DFT results

| Formula | Symmetry | Case | Method | Remark | Result |
|---|---|---|---|---|---|
| neutral He atom interacting with a neutral Os atom in vacuum | - | lowest-lying state found, measured from the free-atom dissociation limit | scalar-relativistic ωB97M-V | not checked against measurements | interaction energy (0.35 Å apart) 688.2 eV; interaction energy (0.4 Å apart) 485.8 eV; interaction energy (0.45 Å apart) 349.2 eV; interaction energy (0.5 Å apart) 254.9 eV |
| AlCl3 adsorbed on the fluorinated m-HfO2(-111) surface with a surface F density of 18.3 nm⁻² | - | molecularly adsorbed at 0.76 per nm² | r2SCAN+rVV10 | the surface is metastable, as it has a lower form; a bond of the surface opens | net Bader charge on the adsorbate 0.16 e; vacuum level shift on adsorption -0.16 eV |
| amorphous indium gallium zinc oxide with an atomic ratio of In:Ga:Zn = 1:3:2 | - | In atom (neighbours O at 2.10, 2.12, 2.14, 2.16, 2.20 and 2.48 Å; nearest metal Ga at 2.93 Å; 4.51 Å from the defect) at an O vacancy (charge +1; the missing O was bonded to 1 Ga and 3 Zn; nearest metals Zn at 1.4 Å, Ga at 1.6 Å, Ga at 3.2 Å, Zn at 3.2 Å and Ga at 3.6 Å) | r2SCAN | not checked against measurements; a learned potential made the glass; this method's Ga and In couplings were 30 to 70% too small in two measured radicals; the isotropic part lacks core polarization; this form is never the stable one in HSE06 | isotropic ¹¹⁵In hyperfine coupling 19.2 MHz; principal ¹¹⁵In hyperfine value (smallest in size) 18.7 MHz; principal ¹¹⁵In hyperfine value (middle in size) 18.8 MHz; principal ¹¹⁵In hyperfine value (largest in size) 20.1 MHz |
| gas-phase reaction e + SiF3Cl → SiF3 + Cl⁺ + 2e | - | - | r2SCAN-D4//ωB97X-D3(BJ) | not checked against measurements | thermochemical threshold energy at 0 K 17.95 eV |
| O vacancy–H complex near the amorphous Al2O3/bixbyite In2O3(001) interface | - | in the bixbyite In2O3 region, d = 4.7 Å from interface 1 | r2SCAN | one site in one model; the passivant doesn't stay bonded at the defect; its depth differs with its charge; not checked against measurements | binding energy (positive if bound) relative to interstitial H 7.3 Å into the bixbyite In2O3 (Fermi level at the VBM of bixbyite In2O3) -0.48 eV; binding energy (positive if bound) relative to interstitial H 7.3 Å into the bixbyite In2O3 (Fermi level at mid-gap of bixbyite In2O3) -0.48 eV |
| Ag_5 on α-Al2O3(0001) with 15.3 μ-OH per nm² (hydroxylated surface) | - | putative global minimum, unreacted with the surface | r2SCAN+rVV10 | this method missed its lab check | binding energy per atom against isolated adatoms (positive if bound) 1.10 eV; energy to detach one atom as an isolated adatom 1.38 eV; energy per atom relative to the bulk metal 1.43 eV; binding energy per atom against free atoms (positive if bound) 1.74 eV; energy to split into adsorbed clusters of 3 and 2 atoms 1.50 eV |
| pseudomorphic Ni on bare θ-TaN(0001), ending in Ta | - | - | r2SCAN+rVV10 | - | biaxial misfit strain (positive if stretched) (against its own fcc (111)) 19.6 % |
| Mo(CH3C(CH2)(CH3)N) adsorbed on Si-terminated tetragonal MoSi2(112) | - | - | RPBE//rev-vdW-DF2 | the same calculation in rev-vdW-DF2 missed its lab check | formation energy (against Mo(s), CH4(g), NH3(g) and H2(g)) 3.83 eV |
| neutral V atom interacting with a neutral Co atom in vacuum | - | lowest electronic state found, positive when Co carries the partial positive charge | scalar-relativistic r2SCAN | - | dipole moment (0.2 Å apart) 1.67 D; dipole moment (0.25 Å apart) 0.60 D; dipole moment (0.3 Å apart) 0.41 D; dipole moment (0.35 Å apart) 1.01 D; dipole moment (0.4 Å apart) -0.07 D; dipole moment (0.45 Å apart) -2.28 D |
| a-InGaZnO4 at a low density of 5.24 g/cm³ | - | Zn atom (bonded to 4 O at 1.91 to 2.03 Å), no defects, quench #5 | LAK on r2SCAN geometries | such values missed their lab check; a learned potential made the glass | quadrupole coupling C_Q of ⁶⁷Zn 35.4 MHz |
| gas-phase reaction ZnHI → Zn + HI | - | - | transition-state theory on ωB97M-V//PBE0-D3(BJ) | not checked against measurements; spin-contaminated | log10 of the high-pressure rate constant in s⁻¹ (200 °C) -16.0; log10 of the high-pressure rate constant in s⁻¹ (300 °C) -10.8; log10 of the high-pressure rate constant in s⁻¹ (400 °C) -7.1 |
| zinc-blende GeSi | F-43m | Ni on Ge's site, ordered model, neutral | PBEsol (partly with r2SCAN force constants) + T-matrix and Boltzmann transport | the same calculation in r2SCAN missed its lab check; rough, as its electronic state depends on the k-points; the real, disordered material conducts heat much less well; the force constants are rough | lattice thermal conductivity at 300 K (1e17 defects/cm³) 106 W/(m K); lattice thermal conductivity at 300 K (1e18 defects/cm³) 92.6 W/(m K); lattice thermal conductivity at 300 K (1e19 defects/cm³) 61.7 W/(m K); lattice thermal conductivity at 300 K (1e20 defects/cm³) 25.5 W/(m K) |
| initially clean TiN(100) after adsorption of 16.8 O atoms per nm² | - | removal of one surface atom as NO(g), simulation cell with a 0.71 nm² cross-section parallel to the surface | r2SCAN+rVV10 | not checked against measurements; a rebuilt layer, which a real surface needn't reach; an upper bound; the slab may be too thin | removal energy (at the easiest site found, with any ligands taken from the surface) 5.57 eV |
| amorphous indium zinc oxide with an atomic In:Zn ratio of 1:3 | - | Zn atom (bonded to 4 O; 3.42 Å from the defect) at interstitial H (charge -1; as a hydroxyl; nearest metals Zn at 2.3 Å, Zn at 2.4 Å, Zn at 2.5 Å, Zn at 2.7 Å and Zn at 2.9 Å) | LAK on r2SCAN geometries | such values missed their lab check; a learned potential made the glass; it may ionize in a larger cell; metals trap two of the electrons, and in HSE06 such forms are almost never as stable as charge +1; includes a lasting rearrangement of the glass | quadrupole coupling C_Q of ⁶⁷Zn 35.8 MHz |
| [CrCl4(H2O)2]- (solvent: water) | - | octahedral, spin multiplicity 4 | ωB97M-V/SMD//B3LYP-D4 with no outer waters | - | lowest Wiberg bond order from Cr to Cl 0.49; highest Wiberg bond order from Cr to Cl 0.59; Wiberg bond order from Cr to water 0.25 |
| hydrogenated amorphous silicon nitride (a-SiN:H, 20 at.% H, Si44N62H26 supercell) | - | reaction Si-N + NH3 → Si-NH2 + H-N of one molecule with one Si-N bond, scission of a representative 1.75 Å bond, with 4 N around the attacked silicon and 3 Si around the leaving nitrogen, whose other bonds lie 116° and 125° from it | r2SCAN+rVV10 | the glass is a bond-switching model | zero-point correction to the energy of the molecule beside the bond before it reacts (relative to the free gas and the empty glass) 0.11 eV |
| RuAl | Pm-3m | constant hydrostatic P = 4 GPa, tension ∥ [111], other σij relaxed, σ and ε referenced to the state under P alone | RPBE | past the first instability in r2SCAN | true tensile stress (at 15% tensile strain) 22.7 GPa; true tensile stress (at 17.5% tensile strain) 22.9 GPa; true tensile stress (at 20% tensile strain) 22.6 GPa; true tensile stress (at 22.5% tensile strain) 22.7 GPa; true tensile stress (at 25% tensile strain) 22.8 GPa; true tensile stress (at 27.5% tensile strain) 22.8 GPa |
| neutral N atom interacting with a neutral Ni atom in vacuum | - | lowest unrestricted SCF solution located | scalar-relativistic r2SCAN | - | net number of unpaired spins (0.125 Å apart) 1; net number of unpaired spins (0.15 Å apart) 1; net number of unpaired spins (0.2 Å apart) 1; net number of unpaired spins (0.25 Å apart) 1; net number of unpaired spins (0.3 Å apart) 1; net number of unpaired spins (0.35 Å apart) 1 |
| gaseous MoCl5(NHMe2)⁻ | - | triplet, anion of: pentachloro(dimethylamine)molybdenum | PBE0-D3(BJ)//ωB97X-D3(BJ) | the singlet is spin-contaminated, so the true gap is probably about twice this | electronic energy of the singlet relative to the triplet 0.36 eV |
| TiH(CH3)Cl2(a) + H(a) → Ti(CH3)Cl2(a) + H2(a) on Al3Ti(110) (Al-terminated) | - | - | r2SCAN+rVV10//rev-vdW-DF2 | this method puts whole depositions too far uphill; may include the slab's own magnetism | reaction energy (each species adsorbed separately) 0.63 eV |
| antipolar orthorhombic (Pbca) ZrO2 with La on 6.25% of the cation sites and compensating vacancies on 1.56% of the O sites, with the dopants filling adjacent cation planes in turn, normal to the polar phase's b axis | - | Zr30La2O63 supercell, cell shape and volume relaxed to zero stress | r2SCAN | not checked against measurements | energy relative to the polar Pca21 phase -7.9 meV per formula unit |
| the gas-phase dissociative ionization e⁻ + GaMe2(NC4H8) → GaMe2⁺ + NC4H8 + 2 e⁻ | - | ligand: pyrrolidino | ωB97M-V//ωB97X-D3(BJ) | not checked against measurements | thermochemical threshold energy at 0 K 9.23 eV |
| diamond-cubic Ge | - | ruthenium at a substitutional site, most favourable atomic arrangement for each defect charge | HSE06 | a charge isn't stable at this strain | change in formation energy at a hydrostatic volume change of +1.5% (charge -1, Fermi level at the valence band top) 20 meV; change in formation energy at +2% biaxial strain in the (001) plane in the most favourable orientation (charge -1, Fermi level at the valence band top) -217 meV; change in formation energy at -1% strain under uniaxial stress along [110] in the most favourable orientation (charge -1, Fermi level at the valence band top) -102 meV; change in formation energy at +1% strain under uniaxial stress along [110] in the most favourable orientation (charge -1, Fermi level at the valence band top) -90 meV |
| Si(100)-(2×1), with one F on each dimer atom | - | etch step (*Si)SiF3 + H2O(g) → *SiH + SiF3(OH)(g) (H2O breaking the last Si-Si back bond; once the site has reacted with 2 F2), 1.18 nm² cell | rev-vdW-DF2//r2SCAN+rVV10 | not checked against measurements; may include the relief of strain in an etched pit | reaction energy (from the separated reactants to the separated products) -1.07 eV; reaction energy (from the separated reactants to the adsorbed products, before desorption) -1.51 eV; desorption energy of the gaseous product 0.44 eV |